Relaxed structures from a DFT study of the Te vacancy at the Te core of the 30° Shockley partial in CdTe (F-43m)

They can include metastable forms and reference structures, such as a clean host or a free molecule. Learned potentials proposed many of the starting structures, and made any amorphous part.

The defect in the dipole's cell (Cd288Te287, charge +1), relaxed in r2SCAN:
575
Lattice="24.8616 -22.7179 1.0841 23.4425 22.7179 -1.3517 0 0 18.5481" pbc="T T T"
Te 14.401 10.819 -0.658
Cd 33.175 11.85 -0.674
Te 30.517 10.877 -0.557
Te 19.812 7.058 -0.481
Te 27.887 7.08 -0.454
Cd 30.544 8.047 -0.532
Te 22.471 10.842 -0.485
Cd 17.086 11.761 -0.547
Cd 25.147 11.792 -0.491
Te 17.117 14.619 -0.547
Te 25.157 14.633 -0.467
Cd 19.807 15.556 -0.472
Cd 27.828 15.593 -0.522
Cd 27.962 4.248 -0.356
Cd 22.492 7.999 -0.445
Te 19.873 18.406 -0.39
Te 27.867 18.433 -0.425
Cd 22.561 19.372 -0.374
Te 30.873 -0.512 -0.13
Cd 25.515 0.463 -0.137
Cd 33.487 0.512 -0.129
Cd 31.1 -3.351 0.107
Te 33.913 -8.05 0.246
Te 36.616 -4.212 0.206
Cd 36.595 -7.093 0.328
Cd 15.141 -3.279 0.297
Cd 12.444 -7.18 0.541
Te 12.468 -4.354 0.527
Cd 39.325 -3.383 0.608
Te 9.739 -8.042 0.723
Cd 7.088 -3.326 0.793
Te 39.592 -0.505 0.907
Te 47.593 -0.501 0.861
Cd 44.942 0.47 0.917
Te 7.28 -0.479 0.955
Cd 4.606 0.482 1.076
Te 4.895 3.312 1.341
Cd 7.601 4.264 1.346
Cd 39.955 4.375 1.321
Te 39.931 7.18 1.404
Te 7.662 7.097 1.463
Cd 37.232 0.758 1.568
Te 37.254 3.514 1.637
Cd 10.382 7.956 1.595
Cd 34.538 8.12 1.623
Te 34.531 10.936 1.636
Cd 13.065 11.791 1.649
Te 13.109 3.175 1.651
Te 15.758 7.038 1.748
Cd 15.805 4.195 1.805
Te 31.9 7.112 1.785
Cd 18.449 7.978 1.832
Te 18.438 10.829 1.78
Te 26.491 10.85 1.827
Cd 21.12 11.772 1.832
Cd 29.161 11.794 1.768
Te 21.145 14.62 1.847
Te 29.14 14.631 1.799
Cd 14.052 0.533 1.944
Te 21.263 3.295 1.943
Cd 31.938 4.288 1.87
Te 23.855 7.069 1.879
Cd 26.525 8.014 1.862
Cd 23.825 15.574 1.857
Te 23.881 18.418 1.94
Cd 26.551 19.401 1.901
Te 29.311 3.288 1.969
Cd 23.936 4.233 1.975
Te 18.838 -0.486 2.236
Te 26.869 -0.494 2.189
Te 34.868 -0.504 2.202
Cd 21.496 0.472 2.179
Cd 29.521 0.462 2.174
Cd 24.4 -18.444 2.443
Te 24.379 -4.259 2.37
Te 32.492 -4.27 2.44
Cd 19.052 -3.305 2.429
Cd 27.052 -3.328 2.369
Te 21.72 -19.42 2.512
Te 24.471 -15.609 2.526
Cd 27.154 -14.658 2.505
Te 27.176 -11.819 2.522
Cd 29.86 -10.883 2.542
Te 21.784 -8.03 2.528
Te 29.849 -8.038 2.492
Cd 24.46 -7.093 2.476
Cd 35.182 -3.372 2.489
Cd 19.175 -14.618 2.618
Te 35.251 -11.897 2.641
Cd 21.825 -10.86 2.561
Cd 32.538 -7.129 2.552
Te 16.404 -4.308 2.589
Te 19.146 -11.797 2.657
Te 37.941 -8.059 2.66
Cd 16.424 -7.139 2.656
Cd 13.77 -10.865 2.84
Te 13.744 -8.04 2.899
Cd 40.638 -7.155 2.852
Te 40.694 -4.29 2.924
Cd 11.104 -4.064 2.891
Cd 8.358 -7.156 3.046
Cd 43.405 -3.366 3.014
Te 8.352 -4.3 3.132
Te 43.595 -0.517 3.223
Cd 40.98 0.514 3.231
Cd 8.041 0.711 3.342
Te 3.286 -0.478 3.401
Cd 0.624 0.482 3.45
Te 41.188 3.319 3.624
Te 9.001 3.306 3.679
Cd 38.589 8.113 3.733
Te 11.711 6.978 3.941
Te 35.903 7.214 3.933
Cd 11.815 4.117 3.984
Cd 35.858 4.416 3.968
Te 14.401 10.827 3.982
Cd 33.178 11.855 3.963
Cd 14.394 7.965 4.061
Cd 30.544 8.05 4.106
Te 30.519 10.88 4.083
Cd 17.088 11.767 4.092
Cd 25.148 11.789 4.149
Te 17.118 14.625 4.09
Cd 27.828 15.587 4.135
Te 17.193 3.271 4.169
Te 33.288 3.319 4.195
Cd 19.884 4.208 4.25
Te 19.814 7.053 4.16
Te 27.887 7.081 4.181
Cd 22.493 7.996 4.194
Te 22.472 10.839 4.152
Te 25.156 14.63 4.173
Cd 19.808 15.558 4.166
Te 19.873 18.409 4.247
Te 27.862 18.428 4.208
Te 25.303 3.293 4.303
Cd 27.96 4.249 4.279
Cd 22.562 19.374 4.267
Te 14.689 -0.522 4.486
Te 22.861 -0.487 4.494
Te 30.873 -0.511 4.507
Cd 17.393 0.445 4.505
Cd 25.519 0.466 4.494
Cd 33.486 0.512 4.509
Cd 28.41 -18.448 4.74
Te 28.419 -4.266 4.697
Cd 23.035 -3.317 4.687
Cd 31.1 -3.35 4.743
Te 25.72 -19.405 4.755
Cd 20.429 -18.435 4.838
Te 28.491 -15.609 4.819
Cd 23.151 -14.65 4.85
Cd 25.834 -10.875 4.839
Te 25.807 -8.036 4.798
Cd 20.443 -7.092 4.849
Cd 28.487 -7.108 4.804
Te 20.37 -4.262 4.755
Te 36.617 -4.213 4.841
Te 20.471 -15.605 4.928
Cd 31.177 -14.661 4.856
Te 23.154 -11.816 4.876
Te 31.213 -11.818 4.863
Cd 33.914 -10.917 4.947
Te 33.915 -8.053 4.878
Cd 15.032 -3.344 4.852
Cd 17.807 -10.867 4.987
Te 17.773 -8.042 4.974
Cd 36.596 -7.094 4.961
Te 15.124 -11.787 5.144
Cd 39.326 -3.384 5.243
Cd 12.415 -7.11 5.25
Te 12.375 -4.26 5.328
Te 9.73 -8.034 5.357
Cd 7.09 -3.352 5.519
Te 39.593 -0.506 5.542
Te 47.592 -0.499 5.492
Cd 44.94 0.469 5.55
Te 7.243 -0.505 5.697
Cd 4.58 0.491 5.75
Te 4.899 3.319 5.966
Cd 7.606 4.268 5.996
Cd 39.955 4.378 5.957
Te 39.931 7.182 6.038
Te 7.663 7.107 6.087
Cd 37.233 0.759 6.203
Te 37.254 3.515 6.273
Cd 10.379 7.975 6.254
Cd 34.537 8.125 6.26
Te 34.531 10.941 6.274
Cd 13.066 11.803 6.289
Te 13.157 3.25 6.351
Te 15.772 7.054 6.395
Te 31.901 7.113 6.422
Te 18.445 10.843 6.417
Cd 29.164 11.807 6.407
Te 29.161 14.641 6.442
Cd 15.854 4.206 6.491
Cd 31.938 4.289 6.506
Te 23.861 7.071 6.517
Cd 18.458 7.996 6.471
Cd 26.531 8.017 6.499
Te 26.497 10.853 6.466
Cd 21.129 11.78 6.469
Te 21.149 14.627 6.485
Cd 23.829 15.579 6.498
Te 21.269 3.297 6.585
Te 29.31 3.289 6.605
Cd 23.942 4.235 6.612
Te 23.887 18.422 6.578
Cd 26.564 19.394 6.552
Te 18.818 -0.48 6.799
Te 26.865 -0.494 6.823
Te 34.87 -0.503 6.837
Cd 13.329 0.437 6.801
Cd 21.483 0.469 6.777
Cd 29.518 0.463 6.811
Te 24.383 -4.259 7.012
Cd 27.056 -3.327 7.007
Te 21.719 -19.42 7.147
Cd 24.399 -18.444 7.078
Cd 27.155 -14.657 7.138
Te 29.852 -8.037 7.128
Cd 24.461 -7.094 7.115
Te 32.494 -4.268 7.074
Cd 35.185 -3.372 7.125
Cd 18.997 -3.306 7.05
Te 24.473 -15.609 7.161
Te 27.178 -11.818 7.156
Cd 21.828 -10.86 7.2
Cd 29.862 -10.882 7.178
Te 21.786 -8.029 7.168
Cd 32.54 -7.127 7.184
Te 16.337 -4.261 7.198
Cd 19.177 -14.619 7.256
Te 35.25 -11.881 7.277
Te 19.149 -11.798 7.298
Te 37.942 -8.049 7.297
Cd 16.421 -7.086 7.283
Cd 13.771 -10.861 7.471
Te 13.756 -8.037 7.54
Cd 40.64 -7.149 7.49
Te 40.695 -4.285 7.562
Cd 8.389 -7.136 7.7
Cd 43.405 -3.363 7.652
Cd 10.997 -3.238 7.662
Te 8.386 -4.307 7.806
Te 43.597 -0.514 7.86
Cd 40.981 0.512 7.866
Cd 8.641 0.56 7.966
Te 3.263 -0.481 8.053
Cd 0.608 0.485 8.088
Te 11.154 -0.536 8.211
Te 41.188 3.317 8.257
Te 8.956 3.363 8.329
Cd 38.59 8.118 8.369
Cd 11.715 4.148 8.622
Cd 35.859 4.417 8.604
Te 11.718 7.02 8.586
Te 35.904 7.216 8.569
Te 14.407 10.846 8.62
Cd 33.176 11.851 8.607
Cd 14.4 7.986 8.703
Cd 30.543 8.049 8.744
Te 30.517 10.878 8.72
Cd 17.095 11.778 8.731
Te 17.122 14.634 8.728
Te 17.244 3.291 8.831
Te 33.288 3.32 8.831
Te 19.832 7.081 8.798
Te 27.887 7.081 8.82
Cd 22.512 8.014 8.833
Te 22.484 10.855 8.79
Cd 25.159 11.803 8.787
Te 25.17 14.643 8.81
Cd 19.812 15.564 8.805
Cd 27.842 15.607 8.77
Te 25.304 3.293 8.941
Cd 19.916 4.242 8.9
Cd 27.961 4.248 8.917
Te 19.875 18.414 8.884
Te 27.887 18.444 8.856
Cd 22.565 19.377 8.904
Te 14.938 -0.514 9.08
Te 22.837 -0.479 9.112
Te 30.875 -0.512 9.14
Cd 25.501 0.463 9.122
Cd 33.488 0.513 9.144
Cd 17.56 0.47 9.163
Te 28.423 -4.266 9.334
Cd 23.016 -3.309 9.315
Te 25.72 -19.403 9.389
Cd 28.412 -18.442 9.37
Te 25.812 -8.038 9.434
Cd 28.492 -7.109 9.441
Te 20.348 -4.25 9.369
Cd 31.104 -3.351 9.38
Cd 20.43 -18.436 9.475
Te 28.49 -15.603 9.452
Cd 23.155 -14.652 9.487
Cd 31.18 -14.662 9.49
Te 23.16 -11.818 9.512
Te 31.214 -11.816 9.498
Cd 25.84 -10.877 9.477
Te 33.914 -8.039 9.515
Cd 20.434 -7.081 9.482
Te 36.618 -4.208 9.48
Cd 14.999 -3.308 9.539
Te 20.475 -15.608 9.564
Cd 17.803 -10.852 9.617
Cd 33.909 -10.899 9.58
Te 17.763 -8.027 9.598
Cd 36.598 -7.089 9.601
Te 15.124 -11.783 9.776
Cd 12.41 -7.099 9.879
Te 12.37 -4.29 9.925
Cd 39.327 -3.38 9.882
Te 9.736 -8.046 10.005
Cd 7.108 -3.27 10.138
Te 47.589 -0.496 10.135
Te 39.594 -0.502 10.18
Cd 44.938 0.471 10.19
Te 7.236 -0.437 10.251
Cd 4.593 0.511 10.378
Te 4.876 3.339 10.608
Cd 7.58 4.285 10.643
Cd 39.956 4.372 10.592
Te 7.656 7.126 10.731
Te 39.934 7.176 10.669
Cd 37.232 0.758 10.84
Te 13.131 3.217 10.944
Te 37.254 3.515 10.909
Cd 10.364 8.016 10.875
Cd 34.539 8.12 10.899
Te 34.535 10.935 10.913
Cd 13.071 11.808 10.931
Te 15.773 7.053 11.029
Cd 29.173 11.823 11.043
Cd 15.802 4.198 11.105
Cd 31.938 4.289 11.143
Te 31.901 7.112 11.059
Cd 18.457 7.994 11.108
Cd 26.537 8.028 11.138
Te 18.447 10.844 11.055
Te 26.506 10.864 11.103
Cd 21.129 11.783 11.106
Te 21.153 14.63 11.122
Te 29.177 14.657 11.076
Cd 23.833 15.583 11.132
Te 21.288 3.303 11.23
Te 29.311 3.289 11.242
Te 23.868 7.081 11.157
Te 23.887 18.425 11.215
Cd 26.562 19.402 11.18
Cd 13.479 0.367 11.308
Cd 23.956 4.244 11.254
Te 26.866 -0.493 11.447
Cd 21.525 0.475 11.438
Cd 29.519 0.462 11.441
Te 18.874 -0.478 11.492
Te 34.868 -0.503 11.475
Te 24.377 -4.258 11.635
Cd 27.05 -3.326 11.639
Cd 24.401 -18.443 11.714
Cd 24.461 -7.093 11.746
Te 32.493 -4.268 11.715
Cd 19.007 -3.307 11.69
Te 21.719 -19.418 11.785
Te 24.476 -15.608 11.8
Cd 27.161 -14.657 11.777
Te 27.181 -11.817 11.796
Cd 21.829 -10.86 11.832
Cd 29.866 -10.884 11.817
Te 21.786 -8.03 11.794
Te 29.852 -8.038 11.767
Cd 32.54 -7.128 11.827
Te 16.355 -4.268 11.841
Cd 35.184 -3.371 11.763
Cd 19.178 -14.619 11.889
Te 19.15 -11.798 11.923
Te 35.246 -11.847 11.914
Te 37.945 -8.043 11.936
Cd 16.421 -7.087 11.923
Cd 13.773 -10.861 12.108
Cd 40.642 -7.146 12.129
Te 13.759 -8.043 12.17
Te 40.696 -4.282 12.2
Cd 8.398 -7.085 12.325
Cd 43.407 -3.361 12.289
Cd 11.113 -3.277 12.287
Te 8.438 -4.26 12.414
Te 43.596 -0.513 12.5
Cd 40.981 0.516 12.506
Cd 8.561 0.545 12.561
Te 3.271 -0.475 12.684
Te 11.162 -0.485 12.703
Cd 0.617 0.485 12.729
Te 41.189 3.321 12.897
Te 8.95 3.347 12.951
Cd 38.593 8.099 13.001
Cd 11.706 4.195 13.193
Cd 35.858 4.411 13.242
Te 11.706 7.051 13.2
Te 35.904 7.21 13.207
Cd 33.178 11.858 13.237
Cd 14.401 7.973 13.338
Te 14.408 10.838 13.259
Te 17.23 3.291 13.444
Te 19.825 7.076 13.437
Cd 30.547 8.053 13.38
Te 22.48 10.853 13.427
Te 30.52 10.882 13.356
Cd 17.093 11.774 13.369
Cd 25.156 11.802 13.422
Te 17.121 14.631 13.366
Te 25.17 14.641 13.446
Cd 19.811 15.562 13.441
Cd 27.842 15.605 13.398
Te 33.286 3.317 13.469
Cd 19.906 4.236 13.531
Te 27.891 7.085 13.457
Cd 22.504 8.012 13.47
Te 19.874 18.412 13.522
Te 27.89 18.442 13.482
Cd 22.563 19.377 13.54
Te 25.313 3.296 13.583
Cd 27.968 4.253 13.555
Te 14.903 -0.496 13.753
Te 22.885 -0.484 13.757
Te 30.868 -0.511 13.778
Cd 17.528 0.481 13.814
Cd 25.539 0.468 13.762
Cd 33.482 0.51 13.781
Te 25.713 -19.401 14.03
Cd 28.401 -18.434 14.014
Te 20.368 -4.264 14.001
Te 28.417 -4.266 13.969
Cd 31.098 -3.351 14.017
Cd 23.03 -3.314 13.951
Cd 20.431 -18.433 14.112
Te 28.492 -15.596 14.097
Cd 31.184 -14.657 14.139
Cd 23.155 -14.65 14.124
Te 23.156 -11.815 14.15
Te 31.214 -11.812 14.144
Cd 25.837 -10.875 14.114
Te 25.806 -8.036 14.071
Cd 20.444 -7.092 14.115
Cd 28.487 -7.109 14.079
Te 36.618 -4.207 14.118
Te 20.474 -15.604 14.201
Cd 17.808 -10.866 14.25
Cd 33.912 -10.905 14.235
Te 17.777 -8.044 14.225
Te 33.914 -8.043 14.159
Cd 36.597 -7.088 14.24
Cd 15.024 -3.278 14.167
Te 15.132 -11.804 14.403
Cd 12.41 -7.104 14.498
Cd 39.327 -3.38 14.519
Te 9.734 -8.038 14.631
Te 12.399 -4.291 14.588
Cd 7.117 -3.29 14.733
Te 39.594 -0.503 14.819
Te 47.591 -0.497 14.774
Cd 44.941 0.472 14.829
Te 7.25 -0.456 14.892
Cd 4.608 0.509 15.004
Cd 12.543 0.299 15.178
Te 4.881 3.335 15.243
Cd 39.955 4.375 15.232
Cd 7.592 4.266 15.267
Te 39.931 7.18 15.314
Te 7.663 7.108 15.374
Cd 37.231 0.756 15.479
Te 13.056 3.16 15.487
Te 37.255 3.513 15.547
Cd 10.381 7.971 15.536
Cd 34.536 8.118 15.534
Te 34.531 10.933 15.546
Cd 13.065 11.801 15.564
Cd 15.766 4.097 15.732
Te 15.745 6.978 15.66
Te 31.9 7.109 15.695
Cd 18.419 7.96 15.742
Te 18.433 10.817 15.69
Te 26.501 10.86 15.74
Cd 21.115 11.767 15.742
Cd 29.168 11.817 15.678
Te 29.172 14.651 15.71
Cd 31.939 4.286 15.781
Te 23.865 7.079 15.793
Cd 26.535 8.024 15.774
Te 21.144 14.616 15.758
Cd 23.823 15.574 15.765
Cd 26.562 19.391 15.803
Te 21.281 3.302 15.864
Te 29.312 3.288 15.881
Cd 23.95 4.244 15.89
Te 23.886 18.418 15.85
Te 18.923 -0.495 16.091
Te 26.866 -0.493 16.102
Te 34.866 -0.504 16.111
Cd 21.561 0.478 16.066
Cd 29.519 0.461 16.086
Te 24.379 -4.257 16.28
Cd 19.015 -3.323 16.311
Cd 27.053 -3.326 16.278
Te 21.719 -19.417 16.424
Cd 24.401 -18.443 16.357
Te 24.474 -15.608 16.439
Cd 27.158 -14.658 16.419
Te 27.177 -11.818 16.435
Te 21.781 -8.027 16.44
Te 29.849 -8.037 16.405
Cd 24.458 -7.093 16.387
Te 32.49 -4.268 16.351
Cd 35.182 -3.372 16.401
Cd 19.176 -14.619 16.528
Cd 21.826 -10.857 16.471
Cd 29.862 -10.883 16.459
Cd 16.439 -7.105 16.547
Cd 32.537 -7.127 16.466
Te 16.371 -4.292 16.466
Te 35.249 -11.881 16.561
Te 19.148 -11.798 16.566
Te 37.942 -8.05 16.573
Cd 13.779 -10.901 16.734
Te 13.78 -8.085 16.767
Cd 40.639 -7.151 16.765
Te 40.694 -4.287 16.837
Cd 43.405 -3.364 16.926
Cd 11.04 -3.203 16.853
Cd 8.399 -7.11 16.958
Te 8.417 -4.28 17.038
Te 43.596 -0.515 17.137
Cd 8.698 0.457 17.15
Cd 40.981 0.514 17.144
Te 3.277 -0.484 17.308
Cd 0.62 0.483 17.366
Te 11.259 -0.512 17.507
Te 41.188 3.319 17.535
Te 8.928 3.288 17.589
Cd 38.591 8.112 17.646
Cd 11.681 4.061 17.772
Te 35.904 7.213 17.844
Cd 35.859 4.414 17.878
Te 11.719 6.948 17.852
Cd 14.389 7.955 17.951
Te 17.205 3.232 18.082
Te 33.288 3.318 18.107
Te 14.947 -0.586 18.177
Te 25.306 3.292 18.218
Cd 19.867 4.215 18.156
Te 22.855 -0.481 18.422
Cd 17.544 0.385 18.4
Te 20.361 -4.255 18.647
Te 28.418 -4.265 18.608
Cd 23.027 -3.312 18.592
Te 25.722 -19.405 18.67
Cd 28.414 -18.447 18.653
Te 28.491 -15.608 18.737
Te 25.807 -8.036 18.708
Cd 28.486 -7.107 18.716
Cd 20.429 -18.434 18.751
Te 20.472 -15.605 18.839
Cd 23.152 -14.65 18.761
Cd 31.182 -14.669 18.77
Te 23.154 -11.816 18.787
Te 31.213 -11.822 18.781
Cd 25.834 -10.875 18.751
Cd 20.438 -7.084 18.762
Cd 17.805 -10.864 18.89
Cd 33.911 -10.912 18.867
Te 17.769 -8.04 18.874
Te 15.124 -11.789 19.058
